First-principles data

compound  space group  theory  result
YGaO₂  R-3m  DFT-r2SCAN  computed minimum direct band gap 2.09 eV
Ni₂Sc₂O₅  P2₁/c  r2SCAN+U  mass density 5.20 g cm⁻³; formation energy with respect to competing phases 56 meV per atom
Mg3MnVO5  Cm  r2SCAN+U  K_0 168 GPa
K₄BN₂Cl  Pm  DFT-r2SCAN  volume 23.6 Å3/atom